When a neutral vacancy on the silicon sublattice in a sheet of Ti<sub>2</sub>SiAsTe<sub>2</sub> (24-atom host supercell, chemical potentials taken from the elemental phases) is calculated with LDA (remark: doubtful: it includes the strain energy of another functional's geometry), the energy of formation is 0.9 eV.